formula & symmetry & method & calculated onset above band gap [eV] & onset of direct absorption at 10 per μm [eV] & direct absorption at 589 nm [per μm] & efficiency of an ideal solar cell 0.5 μm thick by direct absorption [%] \\
\hline
Ag2 Ba1 Br8 Np1 & No. 2 & r2SCAN+rVV10 shifted to the HSE06 gap & 0.05 & 4.62 & 2.4 & 19.6 \\
Mn1 Ra1 S3 & No. 194 & r2SCAN shifted to the HSE06 gap & 0.51 & 1.89 & 16 & 17.7 \\